Computed values

Task: estimate the PET-OMat-S (machine-learned potential) result for CaCl2I4RbV (space group C2, monoclinic).
Answer: isotropic aggregate VS 0.980 km s⁻¹ and θD from elastic constants 95.33 K

Q: What does PBEsol give for Sr substituting for Ba in BaRh2Zn2 (space group I4/mmm) (1 in 5)?
A: The average DOS within approximately ±0.4 eV of the Fermi level is 0.594 states/eV per atom.

Task: estimate the r²SCAN result for the (10-10) facet of intermetallic AuAg5 (space group P-62m, hexagonal) (thickness t = 17.1 Å).
Answer: work function φ 4.1 eV

Task: estimate the DD-RSH-CAM result for a Sr_Y center in thortveitite-type yttrium disilicate (on 1 of 6 sublattice sites).
Answer: calculated maximum gap around the Fermi energy 5.878 eV, calculated electronic gap between occupied and empty levels 1.582 eV, net μ_spin per cell 1 Bohr magnetons and highest spin moment of any atom 0.371 Bohr magnetons